ordered SrLaNa0.5Li0.5SSe2 in Amm2, orthorhombic; LDA (VWN) (remark: doubtful: it includes the strain energy of another functional's geometry); ΔE_mix vs. Cmcm SrLaNaSSe2 and Cmcm SrLaLiSSe2: 1.357 meV per atom